When carbon dioxide (Cmce, No. 64) is calculated with r2SCAN+rVV10, the ρ is 1.81 g/cm³, the energy relative to competing phases is 9 meV atom⁻¹ and the cohesive energy Ec is 5.84 eV atom⁻¹. Experiment gives CO2 (dry ice, Pa-3) a density of 1560 kg/m³.

We ran PBEsol on Ti3P-type Ta₃Si and found that its ρ is 14.34 g/cm³, its energy relative to competing phases is -15 meV atom⁻¹ and its total density of states (TDOS) at EF is 0.57 per eV per atom. In experiments on it, the density is 14.11 g/cm³ (PTi3 type).

We ran r2SCAN on Pt3Be2 (P-3m1) and found that its ρ is 15.76 g/cm³, its energy relative to competing phases is 27 meV atom⁻¹, its cohesive energy Ec is 5.59 eV atom⁻¹ and its total density of states (TDOS) at EF is 0.31 per eV per atom.

We ran r2SCAN on Al9 Ba1 Fe2 (P6/mmm, No. 191) and found that its ρ is 3.77 g/cm³, its energy relative to competing phases is -10 meV atom⁻¹, its cohesive energy Ec is 3.91 eV atom⁻¹ and its total density of states (TDOS) at EF is 0.46 per eV per atom. When it is measured, the density is 3.64 g/cm³ (single crystal, measured density).

When wurtzite BP (P63mc) is calculated with r2SCAN+rVV10, the ρ is 2.98 g/cm³, the energy relative to competing phases is 14 meV atom⁻¹ and the cohesive energy Ec is 5.41 eV atom⁻¹. When BP (F-43m) is measured, the density is 2.9 g/cm³ and the cohesive energy is 229 kcal/mol (four-coordinate structure).

We ran r2SCAN on Al1 Ba2 In1 O5 (P6₃/mmc, No. 194) and found that its ρ is 5.61 g/cm³, its energy relative to competing phases is 18 meV atom⁻¹ and its cohesive energy Ec is 5.48 eV atom⁻¹.

When Bi1 P1 Th2 (R3̄m, No. 166) is calculated with r2SCAN, the ρ is 9.94 g/cm³, the energy relative to competing phases is -33 meV atom⁻¹, the cohesive energy Ec is 5.66 eV atom⁻¹ and the total density of states (TDOS) at EF is 0.31 per eV per atom.

We ran B3LYP on C12 Cd11 Ga1 N24 (C2/m, No. 12) and found that its ρ is 4.53 g/cm³ and its energy relative to competing phases is 138 meV atom⁻¹.

We ran r2SCAN+rVV10 on monticellite (calcium magnesium orthosilicate) (Pnma, No. 62) and found that its ρ is 3.09 g/cm³, its energy relative to competing phases is -12 meV atom⁻¹ and its cohesive energy Ec is 6.15 eV atom⁻¹. In experiments on it, the density is 3.047 g/cm³ (298 K).

When Au3 Bi4 Tm3 (I4̄3d, No. 220) is calculated with r2SCAN, the ρ is 12.75 g/cm³ and the energy relative to competing phases is 62 meV atom⁻¹.

We ran r2SCAN+rVV10 on Bi1 Sb1 Te3 (R3m, No. 160) and found that its ρ is 6.87 g/cm³, its energy relative to competing phases is 6 meV atom⁻¹ and its cohesive energy Ec is 2.74 eV atom⁻¹.

When HfTaAlC (P-6m2) is calculated with r2SCAN, the ρ is 10.85 g/cm³, the energy relative to competing phases is 33 meV atom⁻¹, the cohesive energy Ec is 7.07 eV atom⁻¹ and the total density of states (TDOS) at EF is 0.33 per eV per atom.

We ran r2SCAN on Au1 Cu6 (R3̄m, No. 166) and found that its ρ is 11.02 g/cm³, its energy relative to competing phases is 49 meV atom⁻¹, its cohesive energy Ec is 3.80 eV atom⁻¹ and its total density of states (TDOS) at EF is 0.30 per eV per atom.

When BeCdSn2As4 (I-4) is calculated with r2SCAN, the ρ is 5.44 g/cm³, the energy relative to competing phases is 23 meV atom⁻¹ and the cohesive energy Ec is 3.06 eV atom⁻¹.

When C2 Os1 Y2 (Pnma, No. 62) is calculated with r2SCAN+rVV10, the ρ is 8.11 g/cm³, the energy relative to competing phases is -25 meV atom⁻¹, the cohesive energy Ec is 7.04 eV atom⁻¹ and the total density of states (TDOS) at EF is 0.47 per eV per atom.

We ran r2SCAN+rVV10 on Sb2 Sc3 (P4/nmm, No. 129) and found that its ρ is 5.25 g/cm³, its energy relative to competing phases is 21 meV atom⁻¹, its cohesive energy Ec is 4.65 eV atom⁻¹ and its total density of states (TDOS) at EF is 0.41 per eV per atom.